Formula, Space group, Theory, D_calc [g/cc], E_hull (compound itself excluded from the hull) [meV atom⁻¹], Cohesive energy [eV per atom]
Ca6CBi2, "P4/mmm, No. 123", r2SCAN, 4.29, 56, 3.36